Calculated properties

Within r²SCAN, the (3 3 1) surface of TiTa2Si6 (Cmcm) is found to have an E_ad of H using r²SCAN of -0.26 eV.